Calculated properties

When the neutral v_Al defect (next to 9 Al and 3 Ga) in ordered Ga0.4Al0.6 (R-3m, #166) (65-atom simulation cell) is calculated with HSE, the density of states within about 0.4 eV of the Fermi level is 0.336 states/eV per atom.
We ran DFT-LDA on Fe3PtPd3Ni5 intermetallic (Pm, #6) and found that its density of states within about 0.4 eV of the Fermi level is 0.983 states/eV per atom, its spin polarisation near the Fermi level is -59.50 % and its largest spin moment on one atom is 3.010 μB.
We ran GGA-PBEsol on the P_Te defect in silver bismuth telluride (R-3m, #166) (1-in-14 replacement) and found that its density of states within about 0.4 eV of the Fermi level is 0.312 states/eV per atom.
We ran DFT-LDA on YTiVIr2 (F222) and found that its density of states within about 0.4 eV of the Fermi level is 0.729 states/eV per atom.
We ran GGA-PBEsol on the Se_As defect (site 2 of 3) in In6As5Sb (P-1, #2) (1-in-10 replacement) and found that its density of states within about 0.4 eV of the Fermi level is 0.437 states/eV per atom.
We ran GGA-PBEsol on the neutral v_N defect in Zr3InCN (P-3m1, #164) (36-atom simulation cell) and found that its density of states within about 0.4 eV of the Fermi level is 0.386 states/eV per atom.
When ordered Ga0.5Al0.5As (P-3m1, #164) is calculated with r²SCAN, the density of states within about 0.4 eV of the Fermi level is 0.316 states/eV per atom.
When V3Mo4 intermetallic (R-3, #148) is calculated with r²SCAN, the density of states within about 0.4 eV of the Fermi level is 0.724 states/eV per atom.
We ran HSE on a neutral Cu vacancy in NbPtCu (P-6m2) (36-atom cell) and found that its density of states within about 0.4 eV of the Fermi level is 0.499 states/eV per atom.
When the I_Te defect (next to 3 Cu and 2 Ti) in a sheet of copper titanium telluride (Cu2TiTe3) (with 8.33% iodine) is calculated with r2SCAN-L, the density of states within about 0.4 eV of the Fermi level is 0.480 states/eV per atom.
When Co2PdAu5Ni6 intermetallic (C2, #5) is calculated with GGA-PBEsol, the density of states within about 0.4 eV of the Fermi level is 1.254 states/eV per atom, the spin polarisation near the Fermi level is -54.47 %, the largest spin moment on one atom is 1.830 μB and the energy of mixing from CoPd3Ni3 and CoAu3Ni3 in the Imm2 structure is -1.525 meV/atom.
We ran r²SCAN on hafnium zirconium chromium nitride (HfZr2CrN4) (I-4m2, #119) and found that its density of states within about 0.4 eV of the Fermi level is 0.320 states/eV per atom, its spin polarisation near the Fermi level is 27.84 % and its largest spin moment on one atom is 2.913 μB.
When the Bi_Ge defect (next to 1 Ge and 4 Rh) in yttrium iridium rhodium germanide (Y2IrRh3Ge4) (C222, #21) (1-in-12 replacement) is calculated with optB88-vdW, the density of states within about 0.4 eV of the Fermi level is 0.481 states/eV per atom.
When a neutral Cu vacancy (12-fold site) in Cu7Zn2 (P-62m) (27-atom cell) is calculated with GGA-PBEsol, the density of states within about 0.4 eV of the Fermi level is 0.291 states/eV per atom.
We ran GGA-PBEsol on the neutral v_Ge defect (site 3 of 4) in yttrium manganese germanide (Y3Mn2Ge7) (P2/m, #10) (24-atom simulation cell) and found that its density of states within about 0.4 eV of the Fermi level is 0.642 states/eV per atom, its spin polarisation near the Fermi level is -5.70 %, its net spin moment of the cell is 2.142 μB and its largest spin moment on one atom is 1.587 μB.
We ran r²SCAN on Pt substituting for Co in Fe2CoSn3 (Cmmm) (1 in 6) and found that its density of states within about 0.4 eV of the Fermi level is 0.603 states/eV per atom, its spin polarisation near the Fermi level is -29.58 %, its net spin moment of the cell is 38.84 μB and its largest spin moment on one atom is 2.733 μB.
We ran r²SCAN on TiNi3Si4 (Pm) and found that its density of states within about 0.4 eV of the Fermi level is 0.498 states/eV per atom.
We ran WC on the Pt_Ag defect in Au5Ag intermetallic (P-6m2, #187) (1-in-4 replacement) (remark: doubtful) and found that its density of states within about 0.4 eV of the Fermi level is 0.350 states/eV per atom.
We ran GGA-PBEsol on the neutral v_N defect in magnesium zirconium nitride (MgZr3N) (Pm-3m, #221) (35-atom simulation cell) and found that its density of states within about 0.4 eV of the Fermi level is 0.662 states/eV per atom.
We ran HSEsol on As substituting for Si in CeMo2CSi2 (P4/mmm) (1 in 8) and found that its density of states within about 0.4 eV of the Fermi level is 0.575 states/eV per atom.
When the neutral Nb_Mo defect in niobium molybdenum silicide (Nb2MoSi2) (P4/mbm, #127) (30-atom simulation cell) is calculated with HSE, the density of states within about 0.4 eV of the Fermi level is 0.460 states/eV per atom.
When NbIn intermetallic (I4/mmm, #139) is calculated with r²SCAN, the density of states within about 0.4 eV of the Fermi level is 0.601 states/eV per atom.
When the Zn_Cu defect (next to 6 Cu and 6 Ni) in CoNiCu2 intermetallic (P-6m2, #187) (with 6.25% zinc) is calculated with GGA-PBEsol, the density of states within about 0.4 eV of the Fermi level is 0.995 states/eV per atom, the spin polarisation near the Fermi level is -37.28 %, the net spin moment of the cell is 13 μB and the largest spin moment on one atom is 1.636 μB.
When the Si_C defect in chromium carbide (Cr23C6) (Fm-3m, #225) (1-in-6 replacement) is calculated with HSE03, the density of states within about 0.4 eV of the Fermi level is 0.606 states/eV per atom.
When the Si_Ge defect (next to 6 Pd and 3 Sc) in scandium palladium germanide (ScPdGe) (P31m, #157) (1-in-9 replacement) is calculated with GGA-PBEsol, the density of states within about 0.4 eV of the Fermi level is 0.550 states/eV per atom.
When NiSiP2 (P-4m2, #115) is calculated with r²SCAN, the density of states within about 0.4 eV of the Fermi level is 0.400 states/eV per atom.
When the neutral v_Ag defect in Sc4AgCu2Zn intermetallic (R-3m, #166) (32-atom simulation cell) is calculated with GGA-PBEsol, the density of states within about 0.4 eV of the Fermi level is 0.936 states/eV per atom.
When VPt intermetallic (P4/mmm, #123) is calculated with DFT-LDA, the density of states within about 0.4 eV of the Fermi level is 0.798 states/eV per atom.
When SrRhZnIn intermetallic (R3m, #160) is calculated with SOGGA11 (remark: doubtful: the average over energy may be far from the value at the Fermi level itself, and can even change the other way), the density of states within about 0.4 eV of the Fermi level is 0.555 states/eV per atom.
When the neutral v_La defect in lithium lanthanum germanide (LiLaGe2) (Pnma, #62) (32-atom simulation cell) is calculated with GGA-PBEsol, the density of states within about 0.4 eV of the Fermi level is 0.266 states/eV per atom.
When Nb2CN (P3m1) is calculated with GGA-PBEsol, the density of states within about 0.4 eV of the Fermi level is 0.387 states/eV per atom.
When the neutral v_Pt defect (site 1 of 4) in cobalt platinum nickel silicide (CoPt4Ni3Si8) (Pm, #6) (32-atom simulation cell) is calculated with r2SCAN+rVV10, the density of states within about 0.4 eV of the Fermi level is 0.252 states/eV per atom.